Simulation summary

r2SCAN predicts that a Ga atom (neighbours O at 1.82, 1.82 and 1.89 Å; nearest metal In at 2.81 Å; 1.9 Å from the defect) with the most spin in its sphere at an O vacancy holding one H (charge 0; as H on metal; the missing O was bonded to 2 In, 1 Ga and 1 Zn; nearest metals Zn at 1.9 Å, Ga at 1.9 Å, In at 2.0 Å, In at 2.4 Å and Zn at 3.2 Å) in amorphous phase of InGaZnO4 (3 K/ps quench) (remark: a learned potential made the glass; it may ionize in a larger cell; this form is never the stable one in HSE06) has a s contribution to the local spin moment in the PAW sphere of 0.065 electrons, a spin-up minus spin-down p occupancy of the atom's PAW sphere of 0.090 electrons and a d-projected spin population within the atomic PAW sphere of 0.015 electrons.